First-principles data

We ran r2SCAN+rVV10 on a gain peak (mostly the symmetric N-H stretch of weakly hydrogen-bonded NH2 bonded to Si) in the infrared difference spectrum (after less before, reacting groups only, field normal to the surface, 20 cm-1 line width) of the step N-H* + HfI4 → N-HfI3* + HI on NH$_2$/NH-terminated β-Si$_3$N$_4$(0001) (6.0 NH$_2$ nm⁻², 6.0 NH nm⁻²) (slab model with a cell area of 1.5 nm²) (remark: not checked against measurements; the product may have lower forms) and found that its IR intensity gained per cell (single-line equivalent at equal height) is 27 km/mol.
We ran r2SCAN+rVV10 on a gain peak (mostly the umbrella of CH3 bonded to Ge) in the infrared difference spectrum (after less before, reacting groups only, field normal to the surface, 20 cm-1 line width) of the step SiH3CH3(g) → SiH3* + CH3* (at neighbouring atoms of two dimers in one row (bare Ge and bare Ge)) on Si(001)-(2×1) surface terminated with hydrogen except at the reaction site (slab model with a cell area of 2.4 nm²) (remark: not checked against measurements; the product may have lower forms) and found that its IR intensity gained per cell (single-line equivalent at equal height) is 1.4 km/mol.
We ran r2SCAN+rVV10 on a gain peak (mostly the O-H stretch of weakly hydrogen-bonded OH bonded to two Zn) in the infrared difference spectrum (after less before, reacting groups only, field normal to the surface, 20 cm-1 line width) of the step O-H* + O-AlCl2* → (O)2AlCl* + HCl (earlier: AlCl3 monomer binds at O-H and loses Cl as HCl) on amorphous InGaZnO$_4$ slab bearing 6.9 OH per square nanometer of surface (slab model with a cell area of 1.2 nm²) (remark: not checked against measurements; one small patch, and a learned potential made the glass; other bonds also changed, which the equation doesn't show; the product may have lower forms) and found that its IR intensity gained per cell (single-line equivalent at equal height) is 75 km/mol.